{"compound": "bare non-crystalline InGaZnO4", "system": "surface Ga atom (bonded to 3 O, and to N of the adsorbate; 1.8 Å below the adsorbate-free surface's top heavy atom) beside intact adsorbed SiMe3(NHSiMe3), adsorbate coverage of 0.86 per nm²", "method": "PBEsol ΔSCF on r2SCAN+rVV10 geometries", "remark": "its lab check passed, but had no case like this; one small patch, and a learned potential made the glass; its calibration, in a metal, may not carry over; a bond of the surface opens", "BE(Ga 2p3/2) relative to E_vac of the surface prior to adsorption (single-line experimental calibration) [eV]": 1122.84}
{"compound": "C", "space_group": "Fd-3m", "system": "interstitial Pd", "method": "DD-RSH-CAM", "remark": "a lower state may be missing; not converged with the cell's size; less sure for a partly filled d or f shell; this method missed its lab check", "(-1/-2) defect level above the top of the valence band [eV]": 5.00, "(-1/-2) defect level below the bottom of the conduction band [eV]": 0.56}
{"compound": "glassy Al2O3", "system": "reaction Al-O + NH3 → Al-NH2 + H-O of one molecule with one Al-O bond, at one 1.88 Å bond picked for a low transition state, with the attacked Al bonded to 5 O, and the leaving O to 3 Al at angles of 94° and 131° to the bond, before the molecule comes", "method": "r2SCAN+rVV10", "remark": "a learned potential made the glass", "net Bader charge of the aluminum atom under attack [e]": 2.51, "Bader charge q(O) of the leaving atom [e]": -1.67}
{"compound": "W (110), bare", "system": "reaction [CHO2]* + MoCl5 → Cl* + [CHO2]MoCl4* at a full inhibitor layer of HCOOH (bound by HCOOH → CHO2* + ½ H2; 7.4 per nm²), less one molecule per cell,, in-plane cell area 1.48 nm²", "method": "rev-vdW-DF2//r2SCAN+rVV10", "remark": "not checked against measurements", "energy of the transition state with respect to the separated reactants [eV]": -0.66, "transition-state energy relative to the adsorbed state [eV]": 1.10, "adsorbed-product state energy with respect to the isolated reactants [eV]": -1.49}
{"compound": "one N atom replacing one O atom in amorphous In-Ga-Zn oxide (In:Ga:Zn atomic ratio 3:1:1)", "system": "n-type limit (EF at the CBM), references ½N2 and ½O2", "method": "HSE06", "remark": "a learned potential made the glass; not checked against measurements, and a related check on crystals missed; a single hole may be bound too weakly", "site-to-site variation (standard deviation) of ΔHf for the defect with charge 0 [eV]": 0.28}
{"compound": "a-HfO2 slab with 6.7 surface OH per nm²", "system": "reaction [C4H9O3P]H* + MoO2Cl2 → [C4H9O3P]MoO2Cl* + HCl at a full inhibitor layer of butylphosphonic acid (bound by BuPO3H2 + OH* → PC4H10O3* + H2O; 3.3 per nm²), in-plane cell area 1.19 nm²", "method": "HSE06-D3(BJ)//r2SCAN+rVV10", "remark": "not checked against measurements; an unconfirmed saddle; one patch of a glass that a learned potential made", "energy of the transition state with respect to the separated reactants [eV]": 0.03, "transition-state energy relative to the adsorbed state [eV]": 0.84}
{"compound": "[Ga(OH)2(H2O)4]⁺(aq)", "system": "singlet state, octahedral geometry", "method": "B3LYP-D4/C-PCM with no outer waters", "r(O–H) for the most positive H [Å]": 0.972, "zero-point energy [kJ/mol]": 327.6, "coordination number of gallium": 6}
{"compound": "a free-standing (111) film of 8 cation layers cut from monoclinic (P21/c) Hf0.5Zr0.5O2", "system": "Hf and Zr in alternate planes, with 4 × (O replaced by 2 F) on each face per 49 Å² cell", "method": "r2SCAN+rVV10", "remark": "not checked against measurements", "mean Bader charge of the cations in cation layer 7 from the higher-vacuum-level face [e]": 2.67, "mean Bader charge of the cations in cation layer 8 from the higher-vacuum-level face [e]": 2.75}
{"compound": "Al(CH3CH(CH2)CH3)2(Cp)* → Al(CH3CH(CH2)CH3)2* + (Cp)* on the Al/Sc-terminated Al3Sc(111) surface", "method": "harmonic transition-state theory on optB88-vdW//rev-vdW-DF2", "remark": "the same calculation in rev-vdW-DF2 missed its lab check on barriers", "base-10 logarithm of the forward reaction rate constant in s⁻¹ at 200 °C": 12.3, "base-10 logarithm of the forward reaction rate constant in s⁻¹ at 300 °C": 12.4, "base-10 logarithm of the forward reaction rate constant in s⁻¹ at 400 °C": 12.5, "log10 of the backward rate constant in site⁻¹ s⁻¹ at 300 °C and unit coverages": 2.1, "log10 of the probability of reaction per surface impingement from the gas at 300 °C": 0.0}
{"compound": "surface reaction COOH_ads → CO_ads + OH_ads over Mo(111)", "method": "RPBE//rev-vdW-DF2", "remark": "not checked against measurements", "reaction energy for separately adsorbed reactants and products [eV]": -0.93}
{"compound": "a-InGaZnO (In:Ga:Zn = 1:3:2)", "system": "O atom (bonded to 1 Ga and 2 Zn at 1.82 to 1.97 Å), non-defective cell, melt-quench realization 7", "method": "r2SCAN", "remark": "such values missed their lab check; a learned potential made the glass", "C_Q (e²qQ/h) of ¹⁷O [MHz]": 4.68, "η (EFG)": 0.73}
{"compound": "lithium–sulfur neutral-atom pair in isolation", "system": "lowest-lying state found, measured from the free-atom dissociation limit", "method": "scalar-relativistic ωB97M-V", "remark": "not checked against measurements", "two-body interaction energy at 0.25 Å separation [eV]": 805.7, "two-body interaction energy at 0.3 Å separation [eV]": 568.8, "two-body interaction energy at 0.35 Å separation [eV]": 408.7, "two-body interaction energy at 0.4 Å separation [eV]": 296.7, "two-body interaction energy at 0.45 Å separation [eV]": 217.5, "two-body interaction energy at 0.5 Å separation [eV]": 161.2}